First-principles data

At the Boltzmann equation in r²SCAN, with Sc's mass set to 164.9 level, Ho3ScO6 in #148 (temperature: 300, mass of: Sc, mass: 164.9) shows a wave-like tunneling fraction of the lattice thermal conductivity at 300 K from the Boltzmann transport equation in r2SCAN with the mass of one element altered of 4.00 %, a r2SCAN BTE 4ph share of heat-carrying phonon scattering at T = 300 K with mass substitution on one element of 3.0 %, a mean free path Λ50 at which the normalized cumulative κ_lat reaches 0.5 (r²SCAN BTE, one element's mass modified, T = 300 K) of 118.7 nm, a κph,a (300 K, r2SCAN BTE, modified mass for one atomic species) of 12.62 W m-1 K-1, a b-axis lattice thermal conductivity at 300 K (BTE, r2SCAN) with the atomic mass of one element changed of 12.62 W m-1 K-1 and a κL along c at 300 K (r2SCAN BTE, mass of one atomic species changed) of 11.57 W m-1 K-1.
At the Boltzmann equation in r²SCAN, with Sn's mass set to 72.6 level, ZrSn2O6 in P-31m (temperature: 300, mass of: Sn, mass: 72.6) shows a wave-like tunneling fraction of the lattice thermal conductivity at 300 K from the Boltzmann transport equation in r2SCAN with the mass of one element altered of 1.68 %, a r2SCAN BTE 4ph share of heat-carrying phonon scattering at T = 300 K with mass substitution on one element of 2.3 %, a mean free path Λ50 at which the normalized cumulative κ_lat reaches 0.5 (r²SCAN BTE, one element's mass modified, T = 300 K) of 63.4 nm, a κph,a (300 K, r2SCAN BTE, modified mass for one atomic species) of 18.53 W m-1 K-1, a b-axis lattice thermal conductivity at 300 K (BTE, r2SCAN) with the atomic mass of one element changed of 18.53 W m-1 K-1 and a κL along c at 300 K (r2SCAN BTE, mass of one atomic species changed) of 17.64 W m-1 K-1.
At the Boltzmann equation in r²SCAN, with Ag's mass set to 63.5 level, AgZn2InSe4 in #121 (temperature: 300, mass of: Ag, mass: 63.5) shows a wave-like tunneling fraction of the lattice thermal conductivity at 300 K from the Boltzmann transport equation in r2SCAN with the mass of one element altered of 3.99 %, a r2SCAN BTE 4ph share of heat-carrying phonon scattering at T = 300 K with mass substitution on one element of 24.1 %, a mean free path Λ50 at which the normalized cumulative κ_lat reaches 0.5 (r²SCAN BTE, one element's mass modified, T = 300 K) of 60.2 nm, a κph,a (300 K, r2SCAN BTE, modified mass for one atomic species) of 3.52 W m-1 K-1, a b-axis lattice thermal conductivity at 300 K (BTE, r2SCAN) with the atomic mass of one element changed of 3.52 W m-1 K-1 and a κL along c at 300 K (r2SCAN BTE, mass of one atomic species changed) of 3.23 W m-1 K-1.
At the Boltzmann equation in r²SCAN, with Ac's mass set to 114.8 level, Ac2S3 in #167 (temperature: 300, mass of: Ac, mass: 114.8) shows a wave-like tunneling fraction of the lattice thermal conductivity at 300 K from the Boltzmann transport equation in r2SCAN with the mass of one element altered of 4.28 %, a r2SCAN BTE 4ph share of heat-carrying phonon scattering at T = 300 K with mass substitution on one element of 5.9 %, a mean free path Λ50 at which the normalized cumulative κ_lat reaches 0.5 (r²SCAN BTE, one element's mass modified, T = 300 K) of 53.2 nm, a κph,a (300 K, r2SCAN BTE, modified mass for one atomic species) of 3.97 W m-1 K-1, a b-axis lattice thermal conductivity at 300 K (BTE, r2SCAN) with the atomic mass of one element changed of 3.97 W m-1 K-1 and a κL along c at 300 K (r2SCAN BTE, mass of one atomic species changed) of 3.52 W m-1 K-1.